Calculated properties

## TaRu5Si4 (space group P4/mmm, No. 123)
DFT-PBEsol results
volume per atom: 12.9 Å³/atom

## CdZn6O7 (space group C2, No. 5)
HISS results
calculated largest eigenvalue gap in the neighborhood of the Fermi level: 3.008 eV
calculated HOMO-LUMO gap: 3.008 eV

## SrLaCoH6 (space group F-43m, No. 216), neutral Co monovacancy, 36 atoms per supercell
DFT-HSE06 results
remark: doubtful
total spin magnetic moment of the cell: 5 μ_B

## Hf3ZrGaSi (space group C2, No. 5)
DFT-PBEsol results
mean density of states in a window of roughly ±0.4 eV centred on E_F: 0.780 states/eV per atom
Voigt–Reuss–Hill shear modulus: 81.33 GPa
Young's modulus (Voigt–Reuss–Hill average): 202.7 GPa
highest zone-center phonon frequency of the computed cell: 318.5 cm^-1
E_mix (ref. Zr4GaSi and Hf4GaSi, both I422): 2.105 meV atom⁻¹
ν_VRH: 0.246

## V8Ru (space group I4/mmm, No. 139), (110)-oriented surface, 18.8 Å slab
r2SCAN+SOC results
mean density of states in a window of roughly ±0.2 eV centred on E_F: 1.196 states/eV per atom

## Sr2Ca2Zn3 (space group R-3m, No. 166)
optPBE-vdW results
ΔH_f: -0.22 eV per atom

## MgCdZnS3 (space group Cm), neutral Mg-on-Cd antisite, 36-atom cell, from the pure elements
DFT (LDA) results
remark: doubtful: it includes the strain energy of another functional's geometry
formation energy E_f: -1.60 eV

## CaMgY2 (space group P4/mmm, No. 123)
MACE-MPA-0 (machine-learned potential) results
remark: without LO-TO splitting
highest phonon wavenumber at q = 0 (without LO–TO splitting): 219 cm^-1

## W3MoSe3Te5 (space group P3m1, No. 156), Pt substitutional on W (next to 6 Se), 1 in every 9 substituted
optB88-vdW results
remark: doubtful: it includes the strain energy of another functional's geometry
substitutional energy: 2.30 eV

## CdO (space group P63/mmc, No. 194)
HSE12 results
calculated E_g (direct): 1.781 eV
measured: CdO (Fm-3m): smallest direct gap 2.2 eV

## La4SbSe2S (space group Imma), (110) surface, 15.2 Å film
DFT-r2SCAN results
remark: doubtful
mean density of states in a window of roughly ±0.2 eV centred on E_F: 0.485 states/eV per atom

## HfAu5Zn4 (space group P4/mmm, No. 123), Hg substitutional on Zn (site 1 of 2), 1 in every 16 substituted
DFT-PBEsol results
substitutional energy: 0.66 eV

## Na2NiVF7 (space group Imma, No. 74)
DFT-r2SCAN results
remark: not the ground state
length of lattice vector a: 7.207 Å
b-axis lattice constant: 10.27 Å
unit-cell parameter c: 7.404 Å

## Ba3AuGa (space group Fmmm), neutral Ba vacancy (4-fold site), 30-atom cell, from the pure elements
rev-vdW-DF2 results
formation energy E_f: 1.28 eV

## CaCo2Si2, film with its surfaces parallel to the (100) planes, roughly 10 angstroms thick
DFT (LDA) results
work function φ: 4.34 eV

## Ba8Sb3AsH4 (space group I4mm, No. 107)
DFT-PBEsol results
effective mass of electrons: 0.19 m0

## Sb2STe2 (space group R-3m), sheet, 2 layers
HISS results
calculated E_g (direct): 1.036 eV
m_h* (harmonic average over directions): 0.826 m0

## MgCu5 (space group C2/m), (100) surface, 7.8 Å film
DFT-r2SCAN results
mean density of states in a window of roughly ±0.2 eV centred on E_F: 0.302 states/eV per atom

## Ta5Mo2 (space group I4/mmm), (100) surface, 6.4 Å film
EAM (force field) results
surface energy σ: 2.44 J m⁻²

## RbCaSb, film with its surfaces parallel to the (100) planes, ≈11 Å thick, Ca → Sr substitution at the outermost Ca sites
DFT-HSE06 results
calculated E_g (direct): 1.514 eV

## Fe3RhCo2 (space group P4/mmm, No. 123)
PBEsol+SOC results
calculated VBM–CBM gap: 0.00 eV

## Co5Ge3 (space group P63/mcm, No. 193), (10-11)-oriented surface, 7.4 Å slab
DFT-HSE06 results
calculated VBM–CBM gap: 0.00 eV

## BaIn2Po4 (space group I422, No. 97)
DFT-r2SCAN results
C33: 48.46 GPa
C44: 13.85 GPa
ν_VRH: 0.254
speed of sound (longitudinal, polycrystalline): 2.305 km s⁻¹
transverse sound velocity v_t of the polycrystalline aggregate: 1.323 km s⁻¹
Debye temperature (elastic): 126.9 K

## La3TiAlS7 (space group P63, No. 173)
DFT-r2SCAN results
mean density of states in a window of roughly ±0.4 eV centred on E_F: 0.221 states/eV per atom
spin polarisation in the vicinity of the Fermi level: 96.29 %
highest spin moment of any atom: 1.312 μ_B